First-principles data

Task: estimate the r2SCAN meta-GGA result for K2Be5H12 in Cm.
Answer: volume 11 Å³/atom

Q: What does DFT (PBE) give for Al₂NiScLi₂ in Cmcm?
A: The net moment is 0.0 μB/atom.